Relaxed structures from a DFT study of the aqueous equilibrium [Co(C2H5O7P2)(H2O)3] ⇌ [Co(C2H4O7P2)(H2O)3]⁻ + H⁺; ligand, in any protonation state: 1-hydroxyethane-1,1-diphosphonate

They can include metastable forms and fragments. Learned potentials proposed many of the starting structures.

A dissolved species (2 C, 1 Co, 13 H, 11 O and 2 P atoms, singlet), relaxed in B3LYP-D4 in a continuum of water:
29
pbc="F F F"
Co 0.897 -1.284 0.357
O 0.531 -0.345 -1.232
P -0.801 0.331 -1.624
O -0.795 0.843 -3.018
O -1.921 -0.816 -1.391
C -1.276 1.612 -0.382
C -0.832 3.001 -0.843
O -2.713 1.545 -0.3
P -0.585 1.201 1.304
O -0.404 -0.362 1.334
O -1.661 1.603 2.274
O 0.778 1.866 1.441
H -1.056 3.745 -0.064
H 0.248 3.026 -1.047
H -1.37 3.277 -1.761
O 1.387 -2.315 1.94
O 2.275 -0.037 0.81
O 2.171 -2.364 -0.667
O -0.472 -2.611 0.003
H -2.753 -0.433 -1.042
H -2.945 1.659 0.642
H 2.043 -1.83 2.473
H 0.617 -2.438 2.524
H 1.785 0.84 1.087
H 2.806 0.179 0.025
H 2.352 -1.951 -1.531
H 3.036 -2.471 -0.233
H -0.14 -3.312 -0.585
H -1.2 -2.158 -0.492

A dissolved species (2 C, 1 Co, 15 H, 12 O and 2 P atoms, singlet), relaxed in B3LYP-D4 in a continuum of water:
32
pbc="F F F"
Co -2.121 -0.208 0.13
O -0.453 -0.501 0.949
P 0.799 -1.233 0.445
O 0.515 -2.455 -0.366
O 1.671 -1.564 1.73
C 1.827 0.025 -0.442
C 3.244 -0.497 -0.694
O 1.166 0.272 -1.693
P 1.819 1.548 0.637
O 2.181 1.078 2.021
O 2.983 2.49 0.033
O 0.555 2.333 0.416
H 3.797 -0.625 0.246
H 3.79 0.221 -1.324
H 3.205 -1.464 -1.218
O -3.903 0.091 -0.609
O -1.44 0.254 -1.667
O -1.936 1.65 0.576
O -2.22 -2.075 -0.413
O -2.95 -0.571 1.735
H -0.444 0.338 -1.728
H -2.22 1.756 1.5
H -4.561 0.045 0.108
H -2.248 -0.833 2.35
H -2.648 -2.575 0.305
H 1.649 0.943 -2.203
H -3.995 0.981 -0.994
H 3.884 2.22 0.277
H -1.688 -0.416 -2.325
H -0.945 1.899 0.551
H 1.976 -0.705 2.136
H -1.288 -2.423 -0.47

A dissolved species (2 C, 1 Co, 13 H, 11 O and 2 P atoms, singlet), relaxed in B3LYP-D4 in a continuum of water:
29
pbc="F F F"
Co -0.107 -1.538 0.472
O -0.565 0.117 1.264
P -1.065 1.385 0.549
O -1.484 2.465 1.476
O -2.281 0.868 -0.386
C 0.187 1.96 -0.681
C 1.127 2.991 -0.051
O -0.576 2.554 -1.745
P 1.136 0.524 -1.389
O 0.284 -0.759 -1.203
O 1.413 0.855 -2.817
O 2.428 0.354 -0.516
H 0.554 3.891 0.213
H 1.916 3.27 -0.765
H 1.602 2.596 0.857
O -1.929 -1.812 -0.236
O 1.667 -1.384 1.052
O 0.352 -3.304 -0.212
O -0.578 -2.374 2.178
H -2.374 1.394 -1.204
H -0.1 2.388 -2.58
H -2.293 -0.919 -0.445
H -2.535 -2.2 0.418
H 1.655 -1.078 1.973
H 2.227 -0.38 0.239
H 0.246 -3.351 -1.179
H 1.301 -3.452 -0.045
H -1.005 -3.245 2.088
H -1.203 -1.816 2.675

A dissolved species (2 C, 1 Co, 11 H, 10 O and 2 P atoms, singlet), relaxed in B3LYP-D4 in a continuum of water:
26
pbc="F F F"
Co -0.35 -1.276 -0.242
O -1.62 -0.303 0.791
P -1.474 1.241 0.654
O -2.546 1.936 -0.106
O -1.383 1.875 2.12
C 0.204 1.293 -0.11
C 0.61 2.641 -0.681
O 0.112 0.293 -1.121
P 1.378 0.581 1.124
O 1.04 -0.925 1.009
O 2.873 0.806 0.606
O 1.26 1.194 2.481
H 0.693 3.389 0.122
H -0.143 2.985 -1.405
H 1.582 2.561 -1.19
O -1.684 -1.648 -1.614
O 0.928 -2.334 -1.271
O -0.905 -2.932 0.695
H -0.513 1.674 2.551
H 3.106 0.307 -0.197
H -1.898 -0.821 -2.082
H -2.523 -1.96 -1.232
H 0.821 -2.225 -2.233
H 1.836 -2.048 -1.07
H -0.179 -3.569 0.81
H -1.225 -2.733 1.592

A dissolved species (2 C, 1 Co, 13 H, 11 O and 2 P atoms, singlet), relaxed in B3LYP-D4 in a continuum of water:
29
pbc="F F F"
Co 1.147 -0.042 0.942
O -0.458 0.943 0.98
P -1.521 1.356 -0.063
O -2.773 1.862 0.557
O -0.919 2.486 -1.024
C -1.748 -0.094 -1.172
C -2.481 -1.22 -0.439
O -2.514 0.376 -2.292
P -0.072 -0.627 -1.775
O 0.664 -1.148 -0.484
O 0.636 0.648 -2.261
O -0.231 -1.731 -2.773
H -2.568 -2.098 -1.097
H -1.949 -1.522 0.473
H -3.492 -0.888 -0.161
O 1.696 0.97 2.526
O 2.029 1.202 -0.21
O 2.804 -1.061 1.061
O 0.318 -1.339 2.133
H -0.258 2.08 -1.644
H -2.663 -0.371 -2.895
H 1.047 1.678 2.692
H 2.559 1.414 2.443
H 1.834 2.119 0.053
H 1.603 1.075 -1.135
H 2.789 -1.742 0.364
H 3.586 -0.511 0.871
H 0.965 -1.743 2.738
H -0.03 -2.072 1.593

A dissolved species (2 C, 1 Co, 11 H, 10 O and 2 P atoms, singlet), relaxed in B3LYP-D4 in a continuum of water:
26
pbc="F F F"
Co -1.091 -0.742 -0.501
O 0.71 -0.602 -1.059
P 1.586 0.658 -0.848
O 0.931 1.875 -1.657
O 2.997 0.497 -1.277
C 1.388 1.101 0.937
C 2.324 0.257 1.806
O 1.675 2.497 1.052
P -0.391 0.796 1.358
O -0.581 -0.762 1.335
O -0.803 1.539 2.572
O -1.173 1.095 0.014
H 2.169 -0.817 1.637
H 2.142 0.472 2.871
H 3.368 0.506 1.57
O -2.961 -1.017 -0.037
O -0.933 -2.677 -0.741
O -1.66 -0.43 -2.346
H -0.003 2.006 -1.391
H 1.645 2.741 1.992
H -3.04 -1.323 0.884
H -3.444 -0.171 -0.067
H -0.076 -2.894 -1.149
H -1.611 -3.061 -1.325
H -2.276 -1.101 -2.69
H -0.89 -0.443 -2.942

A dissolved species (2 C, 1 Co, 13 H, 11 O and 2 P atoms, singlet), relaxed in B3LYP-D4 in a continuum of water:
29
pbc="F F F"
Co 1.2 -0.973 -0.169
O -1.117 3.449 -0.069
P -0.721 2.231 0.871
O -1.815 2.396 2
O 0.694 2.304 1.334
C -1.093 0.637 0.011
C -2.386 0.755 -0.802
O -0.01 0.295 -0.82
P -1.199 -0.679 1.314
O 0.303 -0.994 1.514
O -1.852 -1.937 0.628
O -1.949 -0.228 2.528
H -3.234 1.054 -0.166
H -2.615 -0.214 -1.265
H -2.262 1.506 -1.595
O 2.372 0.433 0.559
O 2.156 -0.839 -1.871
O 0.152 -2.414 -0.785
O 2.516 -2.312 0.483
H 2.244 -1.696 -2.325
H -1.113 -2.295 -0.039
H 2.936 0.807 -0.138
H 3.443 -2.061 0.334
H 1.789 1.188 0.871
H 2.389 -3.159 0.023
H -0.403 3.751 -0.658
H 1.656 -0.268 -2.482
H -0.074 -2.246 -1.714
H -2.006 1.511 2.429

A dissolved species (2 C, 1 Co, 13 H, 11 O and 2 P atoms, singlet), relaxed in B3LYP-D4 in a continuum of water:
29
pbc="F F F"
Co -0.038 -1.503 0.437
O -0.496 0.143 1.221
P -1.04 1.399 0.505
O -1.475 2.456 1.453
O -2.26 0.854 -0.413
C 0.166 1.999 -0.756
C 1.035 3.12 -0.183
O -0.639 2.493 -1.845
P 1.205 0.589 -1.402
O 0.342 -0.715 -1.218
O 1.379 0.873 -2.868
O 2.46 0.487 -0.545
H 0.409 3.993 0.052
H 1.797 3.419 -0.919
H 1.546 2.797 0.735
O -1.836 -1.792 -0.237
O 1.768 -1.327 1.039
O 0.472 -3.247 -0.291
O -0.472 -2.34 2.158
H -2.284 1.317 -1.275
H -0.185 2.232 -2.67
H -2.206 -0.9 -0.457
H -2.432 -2.168 0.435
H 1.786 -1.028 1.965
H 2.19 -0.566 0.469
H 1.066 -3.736 0.305
H -0.286 -3.836 -0.458
H -1.1 -1.792 2.664
H -0.873 -3.225 2.098

A dissolved species (2 C, 1 Co, 15 H, 12 O and 2 P atoms, quintet), relaxed in B3LYP-D4 in a continuum of water:
32
pbc="F F F"
Co -0.87 -1.262 0.957
O 0.789 2.189 1.056
P 0.534 2.424 -0.4
O 0.949 3.954 -0.673
O -0.847 2.159 -0.957
C 1.794 1.461 -1.444
C 3.131 1.256 -0.725
O 1.862 2.005 -2.65
P 0.969 -0.291 -1.721
O 0.654 -0.804 -0.341
O 1.877 -1.094 -2.581
O -0.36 0.063 -2.529
H 3.837 0.751 -1.401
H 3.551 2.237 -0.452
H 3.017 0.66 0.189
O -2.24 0.278 0.35
O -1.679 -2.575 -0.541
O 0.282 -2.904 1.683
O -2.338 -1.839 2.406
O -0.053 0.061 2.368
H -2.68 -2.745 2.334
H 0.42 -3.618 1.039
H -2.891 -0.054 -0.288
H -1.71 -2.161 -1.42
H 0.246 0.9 1.912
H 0.748 4.268 -1.572
H -1.774 1.022 -0.116
H -0.646 0.33 3.085
H -3.123 -1.267 2.421
H -0.055 -3.339 2.483
H -0.814 0.835 -2.097
H -2.58 -2.9 -0.377

A dissolved species (2 C, 1 Co, 13 H, 11 O and 2 P atoms, quintet), relaxed in B3LYP-D4 in a continuum of water:
29
pbc="F F F"
Co 1.257 -0.581 -0.189
O 0.035 0.713 -1.281
P -0.857 1.698 -0.558
O -1.604 2.637 -1.612
O -0.209 2.594 0.462
C -2.255 0.727 0.267
C -2.799 -0.402 -0.615
O -3.15 1.57 0.752
P -1.375 -0.071 1.829
O -0.18 -0.815 1.285
O -2.386 -0.84 2.597
O -0.931 1.211 2.666
H -3.159 0.021 -1.566
H -2.033 -1.156 -0.837
H -3.646 -0.885 -0.106
O 0.532 -2.298 -1.226
O 2.11 1.126 0.823
O 2.539 -1.876 0.927
O 2.695 -0.408 -1.766
H -1.983 2.173 -2.38
H -0.523 1.896 2.073
H 0.986 -2.497 -2.06
H 0.549 -3.126 -0.718
H 1.425 1.835 0.792
H 2.254 0.955 1.767
H 3.338 -2.189 0.472
H 2.848 -1.52 1.776
H 3.047 0.489 -1.886
H 3.476 -0.981 -1.687

A dissolved species (2 C, 1 Co, 11 H, 10 O and 2 P atoms, quintet), relaxed in B3LYP-D4 in a continuum of water:
26
pbc="F F F"
Co -1.276 0.173 -0.431
O -0.828 -0.427 1.521
P 0.654 -0.558 1.792
O 1.019 -2.05 2.225
O 1.317 0.36 2.767
C 1.443 -0.364 0.047
C 2.822 -0.982 -0.091
O 0.522 -0.781 -0.83
P 1.445 1.575 -0.225
O -0.046 1.858 -0.218
O 2.24 1.896 -1.437
O 2.17 2.163 1.059
H 3.226 -0.774 -1.092
H 3.512 -0.575 0.662
H 2.757 -2.072 0.042
O -2.979 1.28 0.167
O -2.446 -1.572 -0.685
O -1.616 0.61 -2.468
H -3.773 0.761 0.372
H -2.43 -2.173 0.078
H -2.503 0.931 -2.698
H 0.535 -2.745 1.743
H 1.889 1.68 1.891
H -3.27 1.97 -0.452
H -0.997 1.255 -2.847
H -3.385 -1.439 -0.893

A dissolved species (2 C, 1 Co, 13 H, 11 O and 2 P atoms, quintet), relaxed in B3LYP-D4 in a continuum of water:
29
pbc="F F F"
Co -0.446 -0.932 1.551
O 1.17 -0.235 0.615
P 1.421 -0.111 -0.888
O 2.796 0.702 -0.977
O 1.468 -1.391 -1.658
C 0.106 1.001 -1.58
C 0.3 2.437 -1.094
O 0.199 1.004 -3.008
P -1.563 0.359 -1.079
O -1.589 0.301 0.447
O -1.862 -0.913 -1.808
O -2.607 1.518 -1.438
H -0.486 3.084 -1.506
H 0.256 2.485 0.003
H 1.278 2.815 -1.423
O -1.743 -1.778 2.472
O 1.042 -2.039 2.635
O -0.272 0.672 2.911
O -0.493 -2.497 0.054
H 0.328 -2.467 -0.484
H -0.404 1.524 2.46
H 0.975 -1.958 3.601
H -1.661 -2.732 2.641
H 0.096 0.096 -3.339
H -2.862 1.553 -2.376
H 0.602 0.733 3.331
H 3.204 0.707 -1.861
H -1.178 -2.232 -0.602
H 1.925 -1.706 2.404

A dissolved species with 12 outer waters (2 C, 1 Co, 37 H, 23 O and 2 P atoms, quintet), relaxed in B3LYP-D4 in a continuum of water:
65
pbc="F F F"
Co 0.813 -0.152 -0.536
O -0.619 0.769 -1.733
P -1.667 1.721 -1.175
O -2.606 2.229 -2.327
O -1.101 2.856 -0.344
C -2.863 0.708 -0.12
C -3.213 -0.638 -0.764
O -3.886 1.476 0.226
P -1.852 0.381 1.506
O -0.573 -0.296 1.06
O -2.712 -0.363 2.469
O -1.583 1.842 2.069
H -3.676 -0.463 -1.746
H -2.324 -1.267 -0.903
H -3.934 -1.17 -0.127
O 0.489 -2.1 -1.308
O 1.403 1.812 0.208
O 2.241 -1.008 0.791
O 2.197 0.006 -2.15
H -2.097 2.629 -3.137
H -1.309 2.459 1.337
H 0.074 -2.119 -2.21
H -0.011 -2.755 -0.753
H 0.599 2.376 0.172
H 1.675 1.716 1.154
H 3.076 -1.282 0.381
H 2.45 -0.376 1.52
H 2.657 0.871 -2.202
H 2.864 -0.711 -2.098
O 0.57 0.85 4.678
H 1.013 0.813 5.539
H -0.039 0.068 4.667
O -0.627 -2.111 -3.781
H -0.447 -1.212 -4.141
H -0.189 -2.723 -4.391
O -1.193 3.171 -4.243
H -0.762 2.331 -4.518
H -0.516 3.621 -3.673
O -1.128 -1.312 4.539
H -1.805 -0.963 3.913
H -0.582 -1.888 3.957
O 3.256 -2.492 -1.604
H 3.529 -3.11 -2.298
H 2.28 -2.595 -1.529
O 2.81 2.688 -1.937
H 2.466 2.494 -1.032
H 3.67 3.115 -1.811
O 0.485 4.264 -2.357
H 1.34 3.784 -2.308
H -0.019 3.924 -1.589
O 0.184 -2.537 2.438
H 1.153 -2.572 2.394
H -0.043 -1.711 1.944
O -0.108 0.576 -4.374
H 0.852 0.619 -4.502
H -0.233 0.67 -3.395
O 2.317 1.006 2.623
H 1.686 0.925 3.389
H 3.129 1.391 2.986
O -0.827 -3.871 0.261
H -0.471 -3.552 1.124
H -0.495 -4.777 0.165
O -2.312 -2.705 6.616
H -1.872 -2.223 5.875
H -1.584 -3.106 7.113

A dissolved species with 12 outer waters (2 C, 1 Co, 35 H, 22 O and 2 P atoms, quintet), relaxed in B3LYP-D4 in a continuum of water:
62
pbc="F F F"
Co 0.153 -0.033 -0.133
O 0.736 -0.462 1.861
P 2.156 -1.006 2.005
O 2.159 -2.527 2.344
O 3.097 -0.253 2.892
C 2.811 -0.91 0.183
C 4.049 -1.757 -0.05
O 1.741 -1.234 -0.566
P 3.068 0.96 -0.131
O 1.639 1.474 -0.098
O 3.832 1.154 -1.398
O 3.932 1.492 1.088
H 4.377 -1.652 -1.095
H 4.868 -1.444 0.612
H 3.821 -2.815 0.142
O -1.307 1.284 0.635
O -1.414 -1.426 -0.216
O -0.184 0.267 -2.17
H -2.171 1.212 0.197
H -1.64 -1.965 0.583
H -0.895 0.916 -2.415
H 1.457 -3.145 1.85
H 3.698 1.024 1.943
H -1.019 2.22 0.582
H 0.637 0.532 -2.669
H -2.235 -0.959 -0.485
O -2.122 4.113 -1.062
H -2.892 3.785 -0.541
H -1.355 4.047 -0.457
O 0.616 2.238 3.066
H -0.05 2.175 3.767
H 0.626 1.35 2.656
O -4.356 2.929 0.115
H -4.191 2.008 -0.175
H -4.386 2.884 1.083
O -2.171 1.973 -2.726
H -2.108 2.809 -2.188
H -2.342 2.242 -3.641
O 0.935 -3.695 -1.481
H 0.242 -3.347 -2.086
H 1.43 -2.882 -1.246
O 0.504 -4.042 1.224
H -0.392 -3.722 1.487
H 0.551 -3.954 0.239
O 0.141 3.643 0.672
H 0.236 3.394 1.619
H 0.801 3.055 0.243
O 2.077 0.861 -3.502
H 2.024 1.698 -3.987
H 2.761 1.009 -2.804
O -3.501 0.361 -0.968
H -3.173 0.834 -1.769
H -4.343 -0.05 -1.216
O -1.878 -2.926 1.981
H -1.754 -2.274 2.721
H -2.718 -3.381 2.14
O -1.194 -0.991 3.73
H -1.818 -0.249 3.738
H -0.481 -0.719 3.105
O -0.766 -2.289 -3.247
H -1.713 -2.443 -3.111
H -0.606 -1.393 -2.873

A dissolved species with 12 outer waters (2 C, 1 Co, 35 H, 22 O and 2 P atoms, singlet), relaxed in B3LYP-D4 in a continuum of water:
62
pbc="F F F"
Co -0.074 -0.663 -0.556
O -1.37 0.499 0.285
P -1.093 2.005 0.045
O -2.055 2.683 -0.88
O -1.093 2.788 1.428
C 0.629 1.899 -0.591
C 1.151 3.168 -1.243
O 0.529 0.825 -1.519
P 1.68 1.238 0.776
O 1.217 -0.242 0.793
O 3.193 1.289 0.337
O 1.486 1.982 2.064
H 1.204 3.985 -0.509
H 0.482 3.471 -2.061
H 2.157 2.996 -1.652
O -1.314 -1.077 -1.989
O 1.237 -1.851 -1.338
O -0.72 -2.184 0.505
H -0.275 2.601 1.953
H 3.435 0.612 -0.378
H -1.741 -0.245 -2.368
H -2.064 -1.647 -1.66
H 1.07 -1.982 -2.31
H 2.142 -1.45 -1.283
H -0.134 -2.942 0.34
H -0.673 -2.013 1.513
O 3.609 -0.509 -1.507
H 4.482 -0.903 -1.658
H 3.287 -0.153 -2.38
O -2.041 5.435 -1.148
H -2.206 5.609 -2.086
H -2.043 4.453 -1.073
O -0.658 -1.888 3.065
H 0.019 -2.563 3.319
H -0.302 -1.02 3.395
O -3.175 -2.578 -0.794
H -3.325 -3.466 -1.152
H -2.497 -2.69 -0.097
O -3.044 -0.435 2.278
H -2.486 -1.144 2.646
H -2.506 -0.095 1.528
O -2.515 1.038 -3.001
H -2.387 1.721 -2.296
H -2.032 1.374 -3.771
O 0.543 -1.938 -3.93
H 0.456 -2.773 -4.414
H -0.352 -1.724 -3.596
O 0.178 0.499 4.062
H 0.664 1.024 3.39
H -0.703 0.932 4.145
O 1.404 -3.629 3.519
H 1.218 -4.541 3.251
H 1.947 -3.247 2.782
O 2.807 -2.36 1.541
H 2.242 -1.602 1.26
H 2.912 -2.895 0.74
O 2.197 0.442 -3.577
H 1.568 0.677 -2.844
H 1.788 -0.357 -3.96
O -2.426 1.481 4.164
H -2.877 1.261 4.993
H -2.749 0.813 3.509

A dissolved species with 12 outer waters (2 C, 1 Co, 36 H, 23 O and 2 P atoms, charge -1, singlet), relaxed in B3LYP-D4 in a continuum of water:
64
pbc="F F F"
Co 0.957 -0.618 -0.937
O -0.758 -0.9 -0.155
P -1.74 0.192 0.378
O -1.822 1.358 -0.611
O -3.052 -0.453 0.745
C -0.911 0.952 1.875
C -1.636 0.633 3.181
O -0.899 2.375 1.677
P 0.843 0.377 1.943
O 1.457 0.539 0.538
O 1.611 1.383 2.88
O 0.929 -1.024 2.487
H -1.115 1.101 4.03
H -1.681 -0.45 3.352
H -2.662 1.025 3.138
O 0.411 1.004 -1.869
O 1.618 -2.126 0.077
O 0.522 -1.73 -2.4
O 2.699 -0.388 -1.781
H 3.375 0.005 -1.166
H 1.212 -3.008 -0.177
H 0.204 0.803 -2.819
H -0.229 -2.293 -2.142
H -0.468 1.284 -1.459
H 1.904 2.261 2.428
H 3.029 -1.265 -2.102
H -1.124 2.538 0.739
H 1.384 -1.958 1.025
O -4.066 -1.666 -1.625
H -3.827 -1.299 -0.746
H -3.701 -0.99 -2.243
O 4.09 0.99 0.033
H 4.751 0.583 0.612
H 3.228 0.903 0.5
O 2.258 3.12 -1.041
H 3.101 2.639 -0.984
H 1.616 2.43 -1.305
O -1.767 -3.22 -1.086
H -1.45 -2.416 -0.61
H -2.632 -2.928 -1.443
O -5.345 1.037 0.604
H -4.51 0.512 0.654
H -5.692 0.85 -0.28
O 0.687 -1.534 5.17
H 1.562 -1.833 5.457
H 0.791 -1.347 4.207
O -2.919 0.468 -3.048
H -2.109 0.259 -3.559
H -2.577 0.853 -2.211
O 0.582 -4.503 -0.533
H -0.321 -4.255 -0.835
H 1.021 -4.862 -1.319
O -0.004 4.756 2.714
H -0.409 3.884 2.504
H 0.016 4.8 3.682
O -0.386 -0.078 -4.189
H -0.024 -0.844 -3.644
H 0.074 -0.085 -5.041
O 2.306 3.582 1.748
H 2.205 3.463 0.774
H 1.559 4.159 2.032
O 2.873 -2.862 -2.867
H 1.91 -2.626 -2.74
H 3.049 -3.562 -2.219

A dissolved species with 12 outer waters (2 C, 1 Co, 36 H, 23 O and 2 P atoms, charge -1, singlet), relaxed in B3LYP-D4 in a continuum of water:
64
pbc="F F F"
Co 1.186 -0.543 -0.608
O -0.717 -0.356 -0.511
P -1.493 0.971 -0.258
O -0.908 2.104 -1.11
O -2.975 0.749 -0.415
C -1.082 1.521 1.495
C -2.274 1.468 2.445
O -0.606 2.881 1.41
P 0.304 0.483 2.129
O 1.4 0.469 1.05
O 0.888 1.217 3.404
O -0.162 -0.885 2.555
H -1.98 1.832 3.441
H -2.653 0.444 2.544
H -3.085 2.103 2.062
O 1.431 1.12 -1.571
O 1.071 -2.173 0.43
O 1.043 -1.51 -2.211
O 3.116 -0.802 -0.624
H 3.638 -0.003 -0.918
H 0.566 -2.918 -0.018
H 1.587 0.939 -2.535
H 0.13 -1.845 -2.313
H 0.564 1.63 -1.505
H 1.259 2.138 3.26
H 3.364 -1.564 -1.207
H -0.476 3.066 0.456
H 0.597 -1.961 1.268
O -3.719 -1.293 -2.053
H -4.328 -1.804 -1.5
H -3.445 -0.532 -1.478
O -2.499 4.105 -2.067
H -1.915 3.385 -1.725
H -1.889 4.759 -2.439
O 4.577 1.381 -1.126
H 4.213 1.907 -1.855
H 4.266 1.833 -0.303
O 1.718 0.182 -4.082
H 1.459 -0.589 -3.491
H 2.641 0.021 -4.329
O -1.503 -2.738 -2.612
H -1.667 -3.167 -3.464
H -2.328 -2.224 -2.402
O -0.208 -4.188 -0.704
H 0.444 -4.723 -1.182
H -0.742 -3.745 -1.41
O 3.572 2.11 1.288
H 2.818 1.48 1.212
H 3.166 2.889 1.708
O -4.585 -0.928 1.173
H -3.824 -1.54 1.283
H -4.164 -0.206 0.661
O -2.142 -2.295 1.158
H -1.814 -1.874 0.34
H -1.574 -1.86 1.827
O 3.187 -3.01 -2.202
H 2.289 -2.583 -2.328
H 3.63 -2.94 -3.061
O 1.655 3.685 2.779
H 1.561 4.379 3.45
H 0.821 3.693 2.257
O -1.508 -1.272 4.929
H -1.003 -1.129 4.095
H -0.892 -1.741 5.51
